crystal  space group  functional  result
CrRh3Pt2  Cmmm  DFT-r2SCAN  field gradient Vzz (Cr) -0.78 ×10²¹ V/m²; field gradient's asymmetry (Cr) 0.52; quadrupole coupling size (Cr) 2.84 MHz; highest NQR line (Cr) 1.49 MHz
orthorhombic Ba1 Mg6 Zn6  Immm, orthorhombic  DFT-r2SCAN  field gradient Vzz (Ba) -1.92 ×10²¹ V/m²; field gradient's asymmetry (Ba) 0.54; quadrupole coupling size (Ba) 10.9 MHz; highest NQR line (Ba) 5.73 MHz
tetragonal Ag3 Ga1 Pd4  I4/mmm, tetragonal  DFT-r2SCAN  field gradient Vzz (Pd) -3.81 ×10²¹ V/m²; field gradient's asymmetry (Pd) 0.08; quadrupole coupling size (Pd) 60.8 MHz; highest NQR line (Pd) 18.2 MHz; field gradient Vzz (Ga) -1.37 ×10²¹ V/m²; field gradient's asymmetry (Ga) 0.00
hexagonal Li1 P1 Sr1  P-6m2, hexagonal  DFT-r2SCAN  field gradient Vzz (Li) 0.42 ×10²¹ V/m²; field gradient's asymmetry (Li) 0.00; quadrupole coupling size (Li) 0.403 MHz; highest NQR line (Li) 0.202 MHz; field gradient Vzz (Sr) -4.73 ×10²¹ V/m²; field gradient's asymmetry (Sr) 0.00
monoclinic N6 Ta1 Ti2 Zr3  C2/m, monoclinic  DFT-r2SCAN  field gradient Vzz (Ti) -0.22 ×10²¹ V/m²; field gradient's asymmetry (Ti) 0.31; quadrupole coupling size (Ti) 1.32 MHz; highest NQR line (Ti) 0.281 MHz; field gradient Vzz (Ta) 1.58 ×10²¹ V/m²; field gradient's asymmetry (Ta) 0.45
CaAl2Si2O8  P-3c1  DFT-r2SCAN  field gradient Vzz (Ca) -0.47 ×10²¹ V/m²; field gradient's asymmetry (Ca) 0.00; quadrupole coupling size (Ca) 0.466 MHz; highest NQR line (Ca) 0.100 MHz; field gradient Vzz (Al) -1.00 ×10²¹ V/m²; field gradient's asymmetry (Al) 0.00
orthorhombic Si3 V12 W1  Pmmm, orthorhombic  DFT-r2SCAN  field gradient Vzz (W) 8.64 ×10²¹ V/m²; field gradient's asymmetry (W) 0.79
monoclinic Ca2 S6 Sc3  C2/m, monoclinic  DFT-r2SCAN  field gradient Vzz (Ca) -0.81 ×10²¹ V/m²; field gradient's asymmetry (Ca) 0.04; quadrupole coupling size (Ca) 0.801 MHz; highest NQR line (Ca) 0.172 MHz
tetragonal Cu1 Hf1 Pd6  P4/mmm, tetragonal  DFT-r2SCAN  field gradient Vzz (Hf) -5.96 ×10²¹ V/m²; field gradient's asymmetry (Hf) 0.00; quadrupole coupling size (Hf) 486 MHz; highest NQR line (Hf) 104 MHz; field gradient Vzz (Cu) -0.57 ×10²¹ V/m²; field gradient's asymmetry (Cu) 0.00
tetragonal Ge4 Ta1 Zr5  P4/m, tetragonal  DFT-r2SCAN  field gradient Vzz (Ta) 0.39 ×10²¹ V/m²; field gradient's asymmetry (Ta) 0.00; quadrupole coupling size (Ta) 29.8 MHz; highest NQR line (Ta) 6.38 MHz; field gradient Vzz (Ge) 7.23 ×10²¹ V/m²; field gradient's asymmetry (Ge) 0.25
monoclinic B1 P2 Ru2 Sr2  C2/m, monoclinic  DFT-r2SCAN  field gradient Vzz (Sr) 3.27 ×10²¹ V/m²; field gradient's asymmetry (Sr) 0.14; quadrupole coupling size (Sr) 24.2 MHz; highest NQR line (Sr) 4.02 MHz; field gradient Vzz (Ru) 4.17 ×10²¹ V/m²; field gradient's asymmetry (Ru) 0.09
C13H17NOS  P-1  r2SCAN+rVV10  field gradient Vzz (O) -18.8 ×10²¹ V/m²; field gradient's asymmetry (O) 0.89; quadrupole coupling size (O) 11.7 MHz; highest NQR line (O) 3.14 MHz; field gradient Vzz (N) -6.56 ×10²¹ V/m²; field gradient's asymmetry (N) 0.12
orthorhombic Na1 S4 Sb1 Tl2  Pmn2<sub>1</sub>, orthorhombic  r2SCAN+rVV10  field gradient Vzz (Na) -0.48 ×10²¹ V/m²; field gradient's asymmetry (Na) 0.60; quadrupole coupling size (Na) 1.21 MHz; highest NQR line (Na) 0.639 MHz; field gradient Vzz (Tl) -15.4 ×10²¹ V/m²; field gradient's asymmetry (Tl) 0.74
tetragonal Al2 La1 Mg9  I4<sub>1</sub>/amd, tetragonal  DFT-r2SCAN  field gradient Vzz (La) -1.02 ×10²¹ V/m²; field gradient's asymmetry (La) 0.00; quadrupole coupling size (La) 5.10 MHz; highest NQR line (La) 1.09 MHz; field gradient Vzz (Al) 1.13 ×10²¹ V/m²; field gradient's asymmetry (Al) 0.85
orthorhombic Co1 Cu1 Mg1  Imma, orthorhombic  DFT-r2SCAN  field gradient Vzz (Mg) -0.74 ×10²¹ V/m²; field gradient's asymmetry (Mg) 0.40; quadrupole coupling size (Mg) 3.58 MHz; highest NQR line (Mg) 1.04 MHz; field gradient Vzz (Co) 3.51 ×10²¹ V/m²; field gradient's asymmetry (Co) 0.78
RbHS2O7  P21/c  DFT-r2SCAN  field gradient Vzz (Rb) -2.24 ×10²¹ V/m²; field gradient's asymmetry (Rb) 0.28; quadrupole coupling size (Rb) 7.23 MHz; highest NQR line (Rb) 3.66 MHz; field gradient Vzz (H) 2.23 ×10²¹ V/m²; field gradient's asymmetry (H) 0.18
rhombohedral Cr1 Mn1 Ni4 Sn2  R-3m, rhombohedral  DFT-r2SCAN  field gradient Vzz (Cr) -0.11 ×10²¹ V/m²; field gradient's asymmetry (Cr) 0.00; quadrupole coupling size (Cr) 0.405 MHz; highest NQR line (Cr) 0.202 MHz; field gradient Vzz (Mn) 0.14 ×10²¹ V/m²; field gradient's asymmetry (Mn) 0.00
trigonal Co1 O6 Pd2  P-31m, trigonal  r2SCAN+U+rVV10  field gradient Vzz (Co) 12.2 ×10²¹ V/m²; field gradient's asymmetry (Co) 0.01; quadrupole coupling size (Co) 124 MHz; highest NQR line (Co) 26.6 MHz; field gradient Vzz (O) -4.92 ×10²¹ V/m²; field gradient's asymmetry (O) 0.08
orthorhombic Hf1 N1 Ti1  Cmmm, orthorhombic  DFT-r2SCAN  field gradient Vzz (Hf) 19.0 ×10²¹ V/m²; field gradient's asymmetry (Hf) 0.69; quadrupole coupling size (Hf) 1552 MHz; highest NQR line (Hf) 316 MHz; field gradient Vzz (Ti) 5.05 ×10²¹ V/m²; field gradient's asymmetry (Ti) 0.56
orthorhombic Ca1 O9 P3  C222<sub>1</sub>, orthorhombic  DFT-r2SCAN  field gradient Vzz (Ca) 0.36 ×10²¹ V/m²; field gradient's asymmetry (Ca) 0.89; quadrupole coupling size (Ca) 0.356 MHz; highest NQR line (Ca) 0.070 MHz
RhAsP  P21/c  DFT-r2SCAN  field gradient Vzz (P) 4.11 ×10²¹ V/m²; field gradient's asymmetry (P) 0.87
monoclinic Li1 O8 V3 Zn2  C2/c, monoclinic  r2SCAN+U  field gradient Vzz (Li) 0.043 ×10²¹ V/m²; field gradient's asymmetry (Li) 0.83; quadrupole coupling size (Li) 0.041 MHz; highest NQR line (Li) 0.023 MHz; field gradient Vzz (Zn) -1.60 ×10²¹ V/m²; field gradient's asymmetry (Zn) 0.72
orthorhombic K7 P4 Pa1  Pmn2<sub>1</sub>, orthorhombic  r2SCAN+rVV10  field gradient Vzz (Pa) 14.8 ×10²¹ V/m²; field gradient's asymmetry (Pa) 0.26
trigonal Fe2 O9 Sr3 Ti1  P-3m1, trigonal  r2SCAN+U  field gradient Vzz (Fe) 0.15 ×10²¹ V/m²; field gradient's asymmetry (Fe) 0.00; field gradient Vzz (Ti) -0.12 ×10²¹ V/m²; field gradient's asymmetry (Ti) 0.00; quadrupole coupling size (Ti) 0.721 MHz; highest NQR line (Ti) 0.155 MHz